[HSE06 ΔSCF on r²SCAN geometries] amorphous InGaZnO4 of low density (4.75 g/cm³), O atom (of those within 4 Å) whose 1s level changes most at an O vacancy holding one H (charge +1) (remark: not checked against measurements; a learned potential made the glass; without the cell's charged background, about 0.2 eV higher per unit of positive charge; some sites include a lasting rearrangement of the glass): O 1s core-level shift (CLS) averaged over 23 sites and referenced to the mean O binding energy in the defect-free film = 0.30 eV, shift in O 1s core-electron binding energy (ΔCEBE) from the O average of the film without defects, minimum of 23 sites = -0.31 eV, Eb(O 1s, highest of 23 sites) − Eb(O 1s, defect-free film mean) = 0.87 eV, chemical shift of the O 1s binding energy with respect to its average in the defect-free film, averaged over the 3 O atoms bound to 2 In and 1 Ga = 0.37 eV, O 1s BE shift vs. the defect-free film's O mean (average of the 3 sites with 2 In, 1 Ga, and 1 Zn nearest neighbors) = 0.68 eV, chemical shift of the O 1s binding energy with respect to its average in the defect-free film, averaged over the 3 O atoms bound to 2 In and 1 Zn = 0.16 eV
[r2SCAN] corundum (Al2O3), interstitial H neighboring a C-for-Al substitution (H(i)–C(Al)), charge +2, C1 symmetry, local vibrational mode: the 5th highest of 6, a bend or wag of H across its bond to O (remark: may depend on the cell's size and k-points): proportion of the vibrational mode's kinetic energy localised on the hydrogen of the defect = 0.91, normalized kinetic energy distribution (KED) weight in the mode for a neighboring O atom 1.01 Å away from the defect's H = 0.06, angle between the c axis and the displacement of the defect H atom = 88 degrees
[r²SCAN+rVV10] single Li atom on freestanding 1T-ZrS2 monolayer with one S vacancy in the top S layer, at the site where it settles coming from above: Bader effective charge of Li, positive for electron loss = 0.91 e, d_min(Li–S) = 2.37 Å
[r2SCAN] La–Si co-doped polar o-phase ZrO2 (Pca2_1) with La on 6.25% and Si on 3.12% of cation sites, compensated by vacancies on 1.56% of O sites, at zero stress, single quasirandom Zr29La2SiO63 supercell without domain walls, tensor axes: 1 long axis, 3 along P (P = 0 in fluorite) (remark: not checked against measurements; the polar phase is strongly distorted): second-order elastic constant C11 = 282 GPa, second-order elastic constant C22 = 350 GPa, second-order elastic constant C33 = 358 GPa, second-order elastic constant C23 = 123 GPa, second-order elastic constant C13 = 98 GPa, second-order elastic constant C12 = 108 GPa